DFT results

[HSE06] diamond cubic Si in Fd-3m, interstitial Al, charge +2, spin 1/2, about Td symmetry, nucleus: Si with 4 Si at 2.35 to 2.36 Å, 9.73 Å from the atom with the most spin, mean of 12 alike: net spin on the atom (in its Voronoi cell) = 0.004 electrons, net p spin on the atom (in its PAW sphere) = 0.001 electrons